At the r2SCAN+U level, SrLa2MnO6 in P21/m shows a calculated density of 6.33 g/cm3 and a decomposition energy (negative if stable) of 47 meV per atom.
At the r2SCAN+rVV10 level, Bi₃ClO₂S₂ in No. 107 shows a calculated density of 7.55 g/cm3, a decomposition energy (negative if stable) of -1 meV per atom and an E_coh per atom of 3.66 eV/atom.
According to r2SCAN+rVV10, SnWSe5 in P1 has a calculated density of 6.60 g/cm3, a decomposition energy (negative if stable) of 45 meV per atom, an E_coh per atom of 4.03 eV/atom and a total DOS at the Fermi energy of 0.03 per eV per atom.
According to r²SCAN, Cu4WO5 in P42/mnm has a calculated density of 6.50 g/cm3, a decomposition energy (negative if stable) of 145 meV per atom and an E_coh per atom of 4.86 eV/atom.
At the r²SCAN level, Co₇Ga₃La₁₀ in No. 26 shows a calculated density of 6.79 g/cm3, a decomposition energy (negative if stable) of 66 meV per atom, an E_coh per atom of 4.24 eV/atom and a total DOS at the Fermi energy of 0.69 per eV per atom.
According to r2SCAN+U, Fe8Ti3O18 in P3 has a calculated density of 4.80 g/cm3 and a decomposition energy (negative if stable) of 45 meV per atom.
According to r2SCAN+rVV10, Bi₂Se₃ in No. 12 has a calculated density of 7.56 g/cm3, a decomposition energy (negative if stable) of 62 meV per atom and an E_coh per atom of 3.02 eV/atom. Experimentally, Bi2Se3 (R-3m) has a cohesive energy of 2.62 eV per atom (heats of formation). Experimentally, Bi2Se3 (rhombohedral, R-3m) has a density of 7.66 g/cm³ (293 K).
At the r2SCAN+U level, CrCu₃Fe₃O₁₅Sc₅ in No. 157 shows a calculated density of 4.56 g/cm3 and a decomposition energy (negative if stable) of 40 meV per atom.